Computed values

K3MnCl5 (I4/mcm) (no spin) was studied in HSE06, where its calculated band-gap energy equals 0.00 eV.
Within HSEsol, VPdAu (Pmmm) is found to have a calculated band-gap energy of 0.00 eV.
Within HSE06, AlGaN2 (P3m1) (-1.2% uniaxial strain along [11-20]) is found to have a calculated band-gap energy of 3.77 eV.
fluorotribromomethane (Pnma) (at 6 GPa) was studied in HSE06+D3, where its calculated band-gap energy equals 4.67 eV.
Within HSE06, Ga8C4S2TeSe (Imm2) (on the lattice of Sc8C4S2TeSe) is found to have a calculated band-gap energy of 0.00 eV.
Ge2Sn2TeSSe2 (Cm) (at 1 GPa) was studied in HSE06, where its calculated band-gap energy equals 0.62 eV.
Within HSE06, NaTiSe4 (P2_1/c) (+3% biaxial strain in the (010) plane) is found to have a calculated band-gap energy of 1.85 eV.
ScTaN2O (P4mm) was studied in LDA, where its calculated band-gap energy equals 1.03 eV.
Within MS-B86bl, SrMoPO2 (P4/mmm) (at 16 GPa) is found to have a calculated band-gap energy of 0.00 eV.
Within HSE06, Ca2HgO2I2 (C2/m) is found to have a calculated band-gap energy of 3.28 eV.
CoPd4Ni2Cu (P4mm) (+2% biaxial strain in the (001) plane, other dimensions held) was studied in PBEsol, where its calculated band-gap energy equals 0.00 eV.
CaRuCuSi2 (F222) (F222 order) was studied in HSE06, where its calculated band-gap energy equals 0.00 eV.
Within HSE06+D3(BJ), elemental sulfur (C2/m) (at 8 GPa) is found to have a calculated band-gap energy of 0.00 eV. In the lab, S (Fddd) at ambient pressure shows a band gap of 2.6 eV (300 K).
Zr3AlN (Cmcm) (+3% uniaxial strain along [010]) was studied in HSE06, where its calculated band-gap energy equals 0.00 eV.
Within HSE06, InGaCrAlO6 (R3) (spins 120° spiral) is found to have a calculated band-gap energy of 4.05 eV.
cristobalite-type germanium(IV) oxide (P4_12_12) was studied in B3PW91, where its calculated band-gap energy equals 5.57 eV. In experiments on GeO2 (rutile, P42/mnm), the band gap is 4.68 eV.
ThTlAuSe3 (Cmcm) was studied in HSE06, where its calculated band-gap energy equals 2.24 eV.
HfNi2Si2 (I4/mmm) (+0.5% uniaxial strain along [110]) was studied in r2SCAN, where its calculated band-gap energy equals 0.00 eV.
Within N12, MgCd3O4 (Cmmm) (Cmmm order) is found to have a calculated band-gap energy of 0.17 eV.
Ti3Ni3GeSi2 (Imm2) (on the lattice of Ti3Pt3GeSi2) was studied in HSE06, where its calculated band-gap energy equals 0.74 eV.
Within PBEsol, In2AlPAs2 (Pm) is found to have a calculated band-gap energy of 0.40 eV.
Sr2Mg2ZnHg3Si4 (Cm) (Cm order with 50% unlike pairs) was studied in PBEsol, where its calculated band-gap energy equals 0.00 eV.
Ga2O2ClBr (Pmm2) was studied in QSGW, where its calculated band-gap energy equals 5.79 eV.
Within r2SCAN, PdPt2Ni8 (C2/m) is found to have a calculated band-gap energy of 0.00 eV.